Simulation summary

| crystal | space group | system | theory | remark | result | experiment |
|---|---|---|---|---|---|---|
| CuY3Se6 | P-1 | - | DFT-r2SCAN | - | DOS within ~0.2 eV of EF 0.166 states/eV per atom; Voigt–Reuss–Hill shear modulus 22.46 GPa; E_Hill 59.24 GPa; Poisson's ratio (Hill) 0.319; longitudinal wave speed cL in a polycrystal 4.002 km/s; shear sound speed (polycrystalline) 2.063 km/s | - |
| Al2GaPdIr2Ti3 | Amm2 | - | DFT-PBEsol | - | DOS within ~0.2 eV of EF 0.426 states/eV per atom | - |
| PdNiMn2 | P4/nmm | - | DFT-PBEsol | not the ground state | DOS within ~0.2 eV of EF 0.846 states/eV per atom; spin polarization ratio near the Fermi energy 25.04 %; largest atomic spin magnetic moment 3.564 μ_B; MCA energy density (+ easy axis, − easy plane) 0.202 MJ/m³; orbital magnetic moment of the most magnetic element 0.006 μ_B; Voigt–Reuss–Hill shear modulus 75.54 GPa | - |
| BePbS2 | R-3m | P = 1.5 GPa | r2SCAN+rVV10 | - | DOS within ~0.2 eV of EF 0.060 states/eV per atom | - |
| AlLiCu4 | C2/m | - | HISS | doubtful: it relaxed to a cell whose proportions differ from the given one's by over 8% | DOS within ~0.2 eV of EF 0.224 states/eV per atom | - |
| Cu2Pt3Mo | P4/mmm | - | vdW-DF-C09 | - | DOS within ~0.2 eV of EF 0.601 states/eV per atom | - |
| MgTa2Pt4Zn | R-3m | on the lattice of MgHf2Pt4Zn | optB88-vdW | doubtful: a control may not isolate what it is meant to, or may not be quite as described | DOS within ~0.2 eV of EF 0.598 states/eV per atom | - |
| FeMoTi6 | I4/mmm | uniaxial strain ε = +2.25% along [001] | AM05 | - | DOS within ~0.2 eV of EF 1.423 states/eV per atom | - |
| Co7Mn | P-6m2 | - | HSEsol | - | DOS within ~0.2 eV of EF 0.294 states/eV per atom; spin polarization ratio near the Fermi energy -35.31 %; largest atomic spin magnetic moment 3.625 μ_B | - |
| Ta5W3 | P4/mmm | - | WC | - | DOS within ~0.2 eV of EF 0.934 states/eV per atom | - |
| IrMn3Hf2 | R-3m | 120° spin configuration | DFT-PBEsol | - | DOS within ~0.2 eV of EF 1.172 states/eV per atom; largest atomic spin magnetic moment 1.263 μ_B; energy relative to the ferromagnetically initialized state -17.59 meV per Mn atom | - |
| C40 TaSi2 | - | - | DFT (LDA) | - | DOS within ~0.2 eV of EF 0.357 states/eV per atom | - |
| Cr4Ga | I4/m | - | DFT-PBEsol | - | DOS within ~0.2 eV of EF 0.703 states/eV per atom; Voigt–Reuss–Hill shear modulus 124.5 GPa; E_Hill 319.2 GPa; stiffness matrix element C11 406.5 GPa; stiffness matrix element C12 149.1 GPa; stiffness matrix element C13 167.3 GPa | - |
| WTa6Si | Pm-3 | - | HSEsol | - | DOS within ~0.2 eV of EF 0.547 states/eV per atom | - |
| Zn3CoMg2 | R-3m | +1.2% shear deformation between [11-20] and [1-100] | HISS | doubtful: the cells may be in different spin or electronic states, so their differences needn't come from the stated change | DOS within ~0.2 eV of EF 0.409 states/eV per atom; E(ε) − E(0) 0.011 meV atom⁻¹; tangential stress 0.490 GPa | - |
| CuTiB | P-3m1 | - | MS-PBEl | doubtful: the average over energy may be far from the value at the Fermi level itself, and can even change the other way | DOS within ~0.2 eV of EF 0.447 states/eV per atom | - |
| Pd3Co | I4/mmm | - | DFT-r2SCAN | - | DOS within ~0.2 eV of EF 0.855 states/eV per atom; average electron speed at the Fermi level 3.401 10⁵ m/s; spin polarization ratio near the Fermi energy -55.44 %; largest atomic spin magnetic moment 2.343 μ_B; orbital magnetic moment of the most magnetic element 0.094 μ_B | Pd3Co (phase not stated): ordered moment 2 μB (for Co, neutron diffraction) |
| AlZnAgSc | F-43m | - | mBEEF | - | DOS within ~0.2 eV of EF 0.289 states/eV per atom; average electron speed at the Fermi level 8.403 10⁵ m/s | - |
| AlNi4Y2Ge3 | P-4m2 | uniaxial strain ε = +3% along [100] | vdW-DF-cx | - | DOS within ~0.2 eV of EF 0.608 states/eV per atom | - |
| Ga3Fe3Mn2 | Pmmm | - | DFT-PBEsol | - | DOS within ~0.2 eV of EF 0.685 states/eV per atom; spin polarization ratio near the Fermi energy -45.38 %; largest atomic spin magnetic moment 2.492 μ_B | - |
| Ni5Fe3 | P4/mmm | P = 9 GPa | DFT-r2SCAN | - | DOS within ~0.2 eV of EF 0.579 states/eV per atom; spin polarization ratio near the Fermi energy -56.42 %; largest atomic spin magnetic moment 2.871 μ_B | - |
| Pt2Al3 | P63/mmc | - | DFT (LDA) | - | DOS within ~0.2 eV of EF 0.409 states/eV per atom | - |
| AlCo3WHf2Ge2 | Pm | lattice parameters set to Ti2WCo3AlGe2 values | DFT-PBEsol | - | DOS within ~0.2 eV of EF 0.578 states/eV per atom | - |
| Mg4Rh2PtAu | R-3m | - | MS0 | - | DOS within ~0.2 eV of EF 0.146 states/eV per atom | - |
| Mn3STe2 | Imm2 | lattice parameters set to Zn3STe2 values | DFT-PBEsol | - | DOS within ~0.2 eV of EF 0.800 states/eV per atom; spin polarization ratio near the Fermi energy -29.17 %; largest atomic spin magnetic moment 4.038 μ_B | - |
| Ge4Se5S | C2/m | - | DFT-PBEsol | - | DOS within ~0.2 eV of EF 0.321 states/eV per atom | - |
| AlW3 | P4/mmm | - | MS2 | - | DOS within ~0.2 eV of EF 0.758 states/eV per atom | - |
| Fe5Ge | Cmmm | - | DFT-r2SCAN | - | DOS within ~0.2 eV of EF 0.552 states/eV per atom; spin polarization ratio near the Fermi energy -41.83 %; largest atomic spin magnetic moment 2.742 μ_B | - |
| Cd4Sb2Te | I4/mmm | - | r2SCAN+D3(BJ)-ATM+SOC | - | DOS within ~0.2 eV of EF 0.544 states/eV per atom | - |
| AlIn2P3 | C2/m | ε_biax = +2.25% in the (001) plane | DFT-HSE06 | - | DOS within ~0.2 eV of EF 0.250 states/eV per atom | - |
| MgHf2B6 | P6/mmm | - | HLE17 | - | DOS within ~0.2 eV of EF 0.165 states/eV per atom | - |
| Co3RuNb2 | R-3m | ε_biax = -1.5% in the (0001) plane | rVV10 | - | DOS within ~0.2 eV of EF 1.482 states/eV per atom | - |